First-principles data

HSE06 gives a free-standing 2D crystal of CdI2 an IP of 7.05 eV.

HISS gives a (100)-oriented GdCuO3 surface in Pnma (6.2 Å film) an IP of 7.26 eV.

HSE06 predicts that a film, in (010) orientation, of FrNa2Bi (about 8 Å thick (on the ordered crystal's own axes), with K for the outermost Na) has an IP of 1.99 eV.

r²SCAN gives a film, in (001) orientation, of LiCaAs (about 8 Å thick) an IP of 2.70 eV.